First-principles data

Within PBE0-D3(BJ), gaseous Ag(OEt) is found to have a dipole moment of 3.96 D, a HOMO energy of -6.21 eV, a calculated HOMO-LUMO gap of 3.50 eV, a zero-point energy of 179.8 kJ/mol, a standard entropy at 298 K of 328 J/(mol K) and a harmonic wavenumber of the strongest infrared band of 2933 cm-1.
Within r2SCAN + a wind-force scattering model, the jump of one host Ni atom into a neighboring Ni vacancy in Ni2Al3 [P-3m1] (2.72 Å jump with fractional vector 0.33, 0.67, -0.29) (remark: this method missed its lab check; its sign is often wrong in transition metals) is found to have an electron-wind coefficient K, the wind's effective charge times the resistivity (negative if pushed along the electron flow) (current along the jump) of -371 μΩ cm, an electron-wind coefficient K, the wind's effective charge times the resistivity (negative if pushed along the electron flow) (current along c) of -489 μΩ cm and an electron-wind coefficient K, the wind's effective charge times the resistivity (negative if pushed along the electron flow) (current across c) of -326 μΩ cm.
The reaction O-H* + Ru(EtCp)2 → O-Ru(EtCp)* + EtCpH (Ru(EtCp)2 = bis(ethylcyclopentadienyl)ruthenium) at a full inhibitor layer of butyltrihydroxysilane (bound by Si(nBu)(OH)3 → SiC4H11O3* + H*; 2.8 per nm²) on SiOCH model surface of methylated a-SiO2 (2.8 Si-CH3/nm², 1.4 OH/nm²) (supercell area of 1.45 nm²) was studied in r2SCAN+rVV10 (remark: not checked against measurements; a higher saddle may lie on the way; a lower path may exist; one patch of a glass that a learned potential made; the slab may have a lower form), where its transition-state energy (relative to the separated reactants) equals 3.10 eV, its activation barrier (from the adsorbed state) equals 3.89 eV and its shift of the transition-state energy by the inhibitor (inhibited less uninhibited surface, each at its best site) equals 1.92 eV.
The reaction [C6H5N]H* + Mo(NtBu)2(NMe2)2 → [C6H5N]Mo(NtBu)2(NMe2)* + HNMe2 (Mo(NtBu)2(NMe2)2 = bis(tert-butylimido)bis(dimethylamido)molybdenum) at a full inhibitor layer of aniline (bound by aniline → C6H6N* + ½ H2; 4.5 per nm²), less one molecule per cell, on bare TiN(100) (1.78 nm² cell) was studied in rev-vdW-DF2//r2SCAN+rVV10 (remark: not checked against measurements), where its reaction energy (from the separated reactants to the separated products) equals 1.79 eV.
A carbon interstitial adjacent to a hydrogen interstitial in silicon (lowest-energy structure taken separately for each charge) was studied in HSE06 hybrid DFT, where its change in formation energy at a hydrostatic volume change of -1.5% (charge 0) equals 84 meV, its change in formation energy at a hydrostatic volume change of +1.5% (charge 0) equals -83 meV, its change in formation energy at -2% biaxial strain in the (001) plane in the most favourable orientation (charge 0) equals -214 meV, its change in formation energy at +2% biaxial strain in the (001) plane in the most favourable orientation (charge 0) equals -325 meV, its change in formation energy at -1% strain under uniaxial stress along [110] in the most favourable orientation (charge 0) equals -100 meV and its change in formation energy at +1% strain under uniaxial stress along [110] in the most favourable orientation (charge 0) equals -81 meV.
Within r2SCAN meta-GGA, the 12 non-hydroxyl O atoms (those within 4 Å of the defect) at interstitial H (charge -1; as a hydroxyl; nearest metals Ga at 2.4 Å, Zn at 2.5 Å, Zn at 2.5 Å, Ga at 2.8 Å and In at 3.0 Å) in amorphous In-Ga-Zn oxide (In:Ga:Zn = 1:4:1) (remark: not checked against measurements; a learned potential made the glass; it may ionize in a larger cell; metals trap two of the electrons, and in HSE06 such forms are almost never as stable as charge +1; without the cell's charged background, about 0.2 eV higher per unit of positive charge) is found to have a mean initial-state O 1s binding-energy shift (relative to the same atoms without the defect) of 0.02 eV.
The reaction P-O + H2O → P-OH + H-O of one molecule with one P-O bond in BPSG (Si28B6P4O75 model, Si:B:P = 14:3:2) (at one 1.58 Å bond of the attacked PO4 unit, selected for low transition-state energy, the leaving O bridging 1 P and 1 Si at an angle of 131°) was studied in transition-state theory on r2SCAN+rVV10 (remark: not checked against measurements; the glass is a bond-switching model; other bonds change too; the highest of 3 saddles; the H passes by way of another atom; includes the molecule's move from another atom, where it may react more easily; rough, as the saddle's unstable mode wasn't resolved; a higher saddle may lie on the way; no tunnelling or back reaction), where its log10 of the prefactor in s⁻¹ (including the zero-point term, 25 °C) equals 13.5, its log10 of the rate constant in s⁻¹ (once the molecule is beside the bond, 400 °C) equals 3.9, its log10 of the prefactor in s⁻¹ (including the zero-point term, 400 °C) equals 13.4, its log10 of the rate constant in s⁻¹ (once the molecule is beside the bond, 900 °C) equals 8.0 and its log10 of the prefactor in s⁻¹ (including the zero-point term, 900 °C) equals 13.4.
Within HSE06-D3(BJ)//r2SCAN+rVV10, the reaction Al(CH3)3(g) → Al(CH3)2* + CH3* (dissociative adsorption) at two neighbouring top atoms (bare C and bare C) on 4H-SiC(000-1) with all other sites capped by H (surface supercell of 0.98 nm²) (remark: not checked against measurements) is found to have a reaction energy (from the separated reactants to the product) of -4.53 eV.